Within r2SCAN with a full core hole, the O atom (of those within 4 Å) whose 1s level changes most at an O vacancy (charge 0) in amorphous In-Ga-O with In:Ga = 2:1 (remark: such values missed their lab check; a learned potential made the glass; some sites may ionize in a larger cell; some sites aren't minima in HSE06; some sites include a lasting rearrangement of the glass) is found to have a scatter (1σ) of the shift of the centroid of the O K-edge absorption (over 29 sites) of 0.16 eV, a shift of the centroid of the O K-edge absorption (relative to the same atom without the defect, mean over the 4 sites where it's bonded to 2 In and 1 Ga) of -0.02 eV, a shift of the centroid of the O K-edge absorption (relative to the same atom without the defect, mean over the 6 sites where it's bonded to 2 In and 2 Ga) of -0.07 eV, a shift of the centroid of the O K-edge absorption (relative to the same atom without the defect, mean over the 8 sites where it's bonded to 3 In and 1 Ga) of -0.08 eV, a shift of the centroid of the O K-edge absorption (relative to the same atom without the defect, mean over the 3 sites where it's bonded to 4 In) of -0.15 eV and a shift of the centroid of the O K-edge absorption (relative to the same atom without the defect, mean over the 5 sites where it's bonded to 1 In and 2 Ga) of -0.14 eV.

Within HSE06 ΔSCF on r2SCAN+rVV10 geometries, a P atom (in a molecule with no bond to the surface; bonded to 3 C) of intact adsorbed PEt3 on α-cristobalite SiO2(101) with 4.9 single silanols per nm² (coverage 0.61 per nm²) (remark: its lab check passed, but had no case like this) is found to have a core-level P 2p3/2 binding energy (from the vacuum level of the adsorbate-free surface, calibrated to one measured line) of 135.63 eV.

A Zn atom (neighbours O at 1.93, 1.99, 1.99 and 2.06 Å; nearest metal Zn at 2.92 Å; 2.44 Å from the defect) at interstitial H (charge +1; as a hydroxyl; nearest metals Zn at 2.4 Å, Zn at 2.6 Å, In at 2.7 Å, In at 2.9 Å and In at 2.9 Å) in amorphous In-Zn-O with In:Zn = 2:1 was studied in r2SCAN ΔSCF (remark: not checked against measurements; a learned potential made the glass; without the cell's charged background, about 0.2 eV higher per unit of positive charge), where its core-level Zn 2p binding-energy shift (relative to its element's mean in the defect-free film) equals 0.73 eV.

the reaction of Ta(N(CH$_{3}$)$_{2}$)5 with Al(CH$_{3}$)$_{3}$ in the gas phase to give Ta(N(CH$_{3}$)$_{2}$)4(CH$_{3}$) and Al(N(CH$_{3}$)$_{2}$)(CH$_{3}$)$_{2}$ was studied in ωB97X-D3(BJ), where its reaction entropy at 298 K and 1 bar equals 14.9 J/(mol K) and its zero-point contribution to the reaction enthalpy equals 2.2 kJ/mol.

A Nb atom (bonded to 5 Cl, and to Ni of the surface) of intact adsorbed NbCl5 on clean NiAl(110) (adsorbate coverage of 1.08 per nm²) was studied in RPBE ΔSCF on r2SCAN+rVV10 geometries (remark: its lab check passed, but had no case like this; its calibration, in a metal, may not carry over; about the mean of a spin-split line; less sure for a transition metal in a compound), where its core-level Nb 3d5/2 binding energy (from the Fermi level, calibrated to one measured line) equals 204.04 eV.

gaseous Hf(OMe)3(OMe2) (name: (dimethyl ether)trimethoxohafnium) was studied in ωB97M-V//ωB97X-D3(BJ) (remark: not checked against measurements), where its adiabatic ionization energy equals 4.02 eV.

an isolated Hf adatom on the clean (010) surface of NiSi (space group Pnma, shortest axis b) was studied in r2SCAN+rVV10 (remark: a lower site may have been missed; the adatom is metastable, as it's lower once it enters or rearranges the surface; the thin slab distorts; the surface is metastable, as it has a lower form), where its distance to the nearest Si atom (at its lowest site) equals 2.59 Å, its height above the clean surface's outermost atom (at its lowest site) equals 0.92 Å, its Bader charge (at its lowest site) equals 1.46 e and its magnitude of its Hirshfeld spin moment (at its lowest site) equals 0.00 μB.

Within HSE06-D3(BJ)//r2SCAN+rVV10 with a CCSD(T) cluster correction, the etch step (*Si)2SiCl2 + Br(g) → (*Si)SiBrCl2 + *Si• (Br• breaking the Si-Si back bond; once the site has reacted with 1 Cl2) on Si(100)(2×1)-Cl, one Cl atop each dimer atom (1.18 nm² supercell) (remark: not checked against measurements; includes the strain of a crowded layer; without the halogen atom's spin-orbit coupling) is found to have an adsorption energy before reaction (negative if bound) of -0.21 eV.

Within HISS, an interstitial F atom adjacent to Fe replacing Ga in GaN (net spin moment: 3 μB for charge +1, 4 μB for charge 0, metastable defect configuration for charge +1) (remark: the same atoms are lower as another defect; the pair isn't bound at some charges; from an extrapolated curve; such values missed their lab check) is found to have a relaxation energy (charge +1, from the geometry of charge 0) of 0.56 eV and a Huang Rhys factor (charge +1, from the geometry of charge 0) of 18.

Within HSE, polar orthorhombic HfO$_{2}$ (No. 29) with La on 12.5% of cation sites, filling adjacent cation planes perpendicular to the b axis one after another, and compensating vacancies on 3.12% of O sites (fully relaxed (zero stress), Hf$_{28}$La$_{4}$O$_{62}$ supercell, single ferroelectric domain, Voigt axes 1 ∥ long lattice vector and 3 ∥ P counted from fluorite) (remark: not checked against measurements) is found to have a piezoelectric constant d33 of -2.4 pm/V, a piezoelectric constant d31 of -4.4 pm/V, a piezoelectric constant d32 of -2.0 pm/V, a piezoelectric constant d15 of -6.2 pm/V, a piezoelectric constant d24 of 3.6 pm/V and a piezoelectric constant d33,f of a clamped film (along c) of -4.15 pm/V.

a shorted capacitor of polar (Pca21) Hf0.5Zr0.5O2 (001) between TaC(001) electrodes (8 cation planes thick, ordered alloy, rock-salt TaC strained to fit the film, abrupt single-domain model, polarization counted from cubic fluorite) was studied in r2SCAN+rVV10 (remark: not checked against measurements), where its mean out-of-plane polar cation-anion offset in the bulk equals 0.29 Å.

Within HISS, Bi replacing Hf in hafnon (HfSiO$_{4}$) (spin-polarized, total moment 1 μB at charge state 0 and 0 μB at charge state -1) (remark: such barriers missed their lab check, and real ones can be far lower) is found to have a classical capture barrier from the configuration-coordinate curves (hole capture at charge -1) of 0.73 eV and a Marcus capture barrier (hole capture at charge -1) of 0.52 eV.

the gas-phase reaction Rh(Me-amd)3 + NH3 → Rh(NH2)(Me-amd)2 + HMe-amd (Me-amd: N,N'-dimethylacetamidinato) was studied in transition-state theory on ωB97M-V//PBE0-D3(BJ) (remark: not checked against measurements; the saddle lies below the separated products; the reactants first form a complex; the barrier from the reactants' complex may be much higher), where its log10 of the rate per molecule in s⁻¹ under 100 Pa of the co-reactant (300 °C) equals -2.1 and its log10 of the rate per molecule in s⁻¹ under 100 Pa of the co-reactant (400 °C) equals -0.3.

Within HSE06 on r2SCAN geometries, an interstitial Ni in 42% H a-SiC:H (defect charge +1, E$_{F}$ at mid-gap, mean over cells (lowest-energy site in each)) (remark: not checked against measurements; the glass is a bond-switching model; the glass settled further in some cells) is found to have a solution energy (against a free Ni atom) of -1.32 eV.

The reaction Si-O + CH3OH → Si-OCH3 + H-O of one molecule with one Si-O bond in porous OSG (SiCOH) network of composition Si$_{27}$C$_{18}$O$_{45}$H$_{54}$ with three Si atoms for every two methyl groups (average of 3 typical bonds) was studied in PBE0-D3(BJ) on r2SCAN+rVV10 geometries (remark: the same calculation in r2SCAN+rVV10 missed its lab check on reaction energies; the glass is a bond-switching model), where its reaction energy (from the free gas and the empty glass, negative if favourable) equals 0.15 eV.

An ordered monolayer of the thiol C11H25NS (R-SH → RS* + H*, R = 11-aminoundecyl, H* on a surface anion) on pristine (110) surface of rutile TiO$_{2}$ (coverage 5.23 molecules nm⁻², 2 per surface cell) was studied in rev-vdW-DF2 (remark: this kind of calculation missed its lab check; sensitive to the slab's thickness; not every molecule is bonded to the surface; protons moved, so the layer isn't quite the equation's product), where its monolayer thickness (from the uncoated surface's top atom to the molecules', not counting H) equals 15.5 Å.

Within r²SCAN, a Zn atom (neighbours O at 1.90, 1.93, 1.95 and 1.98 Å; nearest metal Zn at 2.87 Å) in amorphous In-Ga-Zn oxide (In:Ga:Zn = 2:1:3) (defect-free, quenched sample 7) (remark: not checked against measurements; a learned potential made the glass) is found to have an initial-state Zn 1s binding-energy shift (relative to its element's mean in the defect-free film) of 0.02 eV.

Within r²SCAN, Au at the Σ11 (332)[1-10] symmetric tilt grain boundary in bcc Mo (substituting on the most open Mo site, one solute atom per 0.93 nm²) (remark: this method missed its lab check) is found to have a segregation energy from a substitutional site in bulk Mo (negative if bound) of -0.97 eV.

Within r2SCAN on HSE06 geometries, S replacing O adjacent to C replacing O in β-Ga$_{2}$O$_{3}$ in C2/m (charge +1, spin 1/2, on the O site with 3 Ga at a mean 1.91 Å and the O site with 3 Ga at a mean 1.91 Å, about C1 symmetry, nucleus: Ga with 3 O at 1.82 to 1.88 Å and 1 C at 1.94 Å, 1.94 Å from the atom with the most spin) (remark: this charge is never the stable one; the isotropic part lacks core polarization; in a test radical the isotropic part was over 25% off the all-electron value) is found to have an isotropic ⁶⁹Ga hyperfine coupling a of -54.3 MHz and an axial ⁶⁹Ga hyperfine coupling b (A∥ = a + 2b) of 6.84 MHz.

the reaction Pt(CH3)2(Cp)* → Pt(CH3)2* + (Cp)* on Si-terminated PtSi(011) (axes b < a < c) was studied in harmonic transition-state theory on r2SCAN+rVV10//rev-vdW-DF2 (remark: the same calculation in rev-vdW-DF2 missed its lab check on barriers; the barrier may be too low, as DFT didn't follow the whole path), where its log10 of the forward rate constant in s⁻¹ (200 °C) equals 10.7.

Within PBEsol on HSE06 geometries, an N dangling bond (backed by two Si) (charge -1; 3.5 Å into the amorphous Si3N4 from the interface at the N face (000-1) of Al0.25Ga0.75N; nearest its centre are N at 0.0 Å, Si at 1.6 Å and Si at 1.7 Å) in a stack of Si$_{3}$N$_{4}$ on polar-face Al$_{0.25}$Ga$_{0.75}$N (remark: atoms' shifts narrowly missed their lab check; one small model of the interface) is found to have an initial-state N 1s binding-energy shift caused by the defect (one atom 2.8 Å from the defect's centre, the higher in value of 2 sorts there) of -0.47 eV, an initial-state Si 2p binding-energy shift caused by the defect (one atom 2.9 Å from the defect's centre) of -0.54 eV, an initial-state N 1s binding-energy shift caused by the defect (one atom 3.0 Å from the defect's centre) of -0.70 eV, an initial-state Si 2p binding-energy shift caused by the defect (one atom 3.0 Å from the defect's centre) of -0.41 eV, an initial-state N 1s binding-energy shift caused by the defect (one atom 3.2 Å from the defect's centre) of -0.53 eV and an initial-state Si 2p binding-energy shift caused by the defect (one atom 3.2 Å from the defect's centre) of -0.45 eV.

Within DD-r2SCAN, an interstitial H atom adjacent to Nb replacing Hf in monoclinic HfO$_{2}$ in P2$_{1}$/c (net spin moment: 0 μB for charge +2, 1 μB for charge +1, metastable defect configuration for charge +1) (remark: the pair isn't bound at some charges; the host also self-traps holes; such values missed their lab check) is found to have a vertical emission energy if radiative (hole capture at charge +1) of 2.97 eV and a vertical photoionization energy (hole release from charge +2) of 4.90 eV.

interstitial Si near the interface of HfO2/SiO2 on Si(001) (1.7 Å into the amorphous SiO2 from interface 2, the first interface of SiO2 with HfO2, bonded to 2 O at charge +2, bonded to 3 O + 1 Si at charge 0) was studied in HSE (remark: one site in one model; one charge is only metastable; includes a wider rearrangement of the stack; not converged with the cell's size; this method missed its lab check), where its transition level above valence band of Si (+2/+1) equals 1.22 eV, its transition level below conduction band of Si (+2/+1) equals -0.09 eV, its transition level above valence band of amorphous SiO2 (+2/+1) equals 4.85 eV, its transition level below conduction band of amorphous SiO2 (+2/+1) equals 2.63 eV, its transition level above valence band of amorphous HfO2 (+2/+1) equals 4.42 eV and its transition level below conduction band of amorphous HfO2 (+2/+1) equals 1.14 eV.

A Si dangling bond (backed by three Si, a centre of the Pb family) with added Br near the interface of Si$_{4}$O$_{5}$N$_{2}$ layer on Si(001) (located in Si, interface 1 at a distance of 0.9 Å) was studied in r²SCAN (remark: one site in one model; shallow levels aren't counted; a lower structure may be missing), where its stable charge across the gap of Si equals 0.00 e.